Compound & Space group & Functional & Distance from chlorine to the closest atom in its first coordination shell [Å] & d_max from Cl to its first coordination shell [Å] \\
\hline
CCl3F3Si & C2/m, monoclinic & HSE06+D3 & 2.008 & 2.010 \\
YAlCl6 & C2, monoclinic & HSE06+D3 & 2.323 & 2.640 \\
OsHBr2Cl4 & C2/m, monoclinic & HSE06+D3 & 2.270 & 2.270 \\
Si2HCl5 & P21/c & HSE06+D3 & 2.030 & 2.038 \\